formula & space group & experiment & method & result \\
\hline
Rh-Be-Zn compound RhBe$_3$Zn$_2$ & #166 & - & r2SCAN meta-GGA & density 6.51 g/cm³; energy above competing phases 100 meV/atom; cohesive energy 3.56 eV/atom; states at Fermi level 0.21 per eV per atom \\
Cs2Nb2Se5S & P21 & - & r2SCAN+rVV10 & density 4.89 g/cm³; cohesive energy 4.37 eV/atom \\
SrPa$_2$Pt$_3$P$_3$ (strontium protactinium platinum phosphide) & #187 & - & DFT (PBEsol) & density 11.65 g/cm³; states at Fermi level 0.72 per eV per atom \\
LiSc2O3 & I41/amd & - & DFT (PBEsol) & density 4.00 g/cm³; states at Fermi level 0.19 per eV per atom \\
Ca2LaP2 & P-3m1 & - & optB86b-vdW & density 2.99 g/cm³; energy above competing phases 97 meV/atom; states at Fermi level 0.35 per eV per atom \\
Sc$_3$CdO (scandium cadmium oxide) & #221 & - & r2SCAN meta-GGA & density 5.04 g/cm³; energy above competing phases -67 meV/atom; cohesive energy 4.72 eV/atom; states at Fermi level 0.45 per eV per atom \\
Hg-Cd compound Hg$_2$Cd & #139 & - & rev-vdW-DF2 & density 11.93 g/cm³; energy above competing phases 17 meV/atom; states at Fermi level 0.29 per eV per atom \\
Mg$_5$Cu$_2$Ge (magnesium copper germanide) & #140 & - & r2SCAN meta-GGA & density 3.63 g/cm³; energy above competing phases 99 meV/atom; cohesive energy 2.62 eV/atom; states at Fermi level 0.30 per eV per atom \\
TlCaF$_3$ (thallium calcium fluoride) & #62 & - & r2SCAN meta-GGA & density 5.77 g/cm³; energy above competing phases 33 meV/atom; cohesive energy 4.61 eV/atom \\
NaCa$_2$Cu$_6$Ge$_6$ (sodium calcium copper germanide) & #139 & - & DFT (PBEsol) & density 6.03 g/cm³; states at Fermi level 0.32 per eV per atom \\
Cu$_8$P$_4$H & #221 & - & r2SCAN meta-GGA & density 6.42 g/cm³; cohesive energy 3.55 eV/atom; states at Fermi level 0.406 per eV per atom \\
NaCaSb & P4/nmm & - & r2SCAN meta-GGA & density 3.49 g/cm³; cohesive energy 2.85 eV/atom \\
MgGeO$_2$F$_2$ & #65 & - & r2SCAN meta-GGA & density 4.52 g/cm³; energy above competing phases 126 meV/atom; cohesive energy 4.87 eV/atom \\
hexagonal La2O3 & P-3m1 & density 6.51 g/cm³ (approximate), cohesive energy 7.0141 eV per atom (0 K) & r2SCAN meta-GGA & density 6.59 g/cm³; energy above competing phases -448 meV/atom; cohesive energy 6.96 eV/atom \\
ScMoC$_2$ (scandium molybdenum carbide) & #160 & - & r2SCAN meta-GGA & density 6.04 g/cm³; energy above competing phases 169 meV/atom; cohesive energy 6.51 eV/atom; states at Fermi level 0.58 per eV per atom \\
CsBeSb & P63/mmc & - & r2SCAN meta-GGA & density 4.53 g/cm³; cohesive energy 2.67 eV/atom \\
RbCdSb & P63/mmc & - & r2SCAN+rVV10 & density 4.87 g/cm³; energy above competing phases 13 meV/atom; cohesive energy 2.15 eV/atom \\
Y-Os-Be compound Y$_2$Os$_3$Be & #166 & - & r2SCAN meta-GGA & density 12.31 g/cm³; energy above competing phases 44 meV/atom; cohesive energy 6.33 eV/atom; states at Fermi level 0.67 per eV per atom \\
Li-Rh-Ir compound Li$_2$RhIr & #187 & - & r2SCAN meta-GGA & density 9.73 g/cm³; energy above competing phases 38 meV/atom; cohesive energy 4.14 eV/atom; states at Fermi level 0.55 per eV per atom \\
IOCl & #4 & - & r2SCAN+rVV10 & density 4.17 g/cm³; energy above competing phases 109 meV/atom; cohesive energy 2.06 eV/atom \\
Tl$_2$Pd$_3$Se$_4$ (thallium palladium selenide) & #69 & - & r2SCAN+rVV10 & density 8.13 g/cm³; energy above competing phases 17 meV/atom; cohesive energy 3.62 eV/atom \\
TiGeO4 & Cmcm & - & r2SCAN meta-GGA & density 4.40 g/cm³; energy above competing phases 137 meV/atom; cohesive energy 5.76 eV/atom \\
Th-Rh-Au compound ThRhAu & #129 & - & r2SCAN meta-GGA & density 14.01 g/cm³; energy above competing phases -14 meV/atom; cohesive energy 5.80 eV/atom; states at Fermi level 0.43 per eV per atom \\
La-Au compound LaAu$_3$ & #59 & - & r2SCAN+rVV10 & density 13.77 g/cm³; cohesive energy 4.63 eV/atom; states at Fermi level 0.271 per eV per atom \\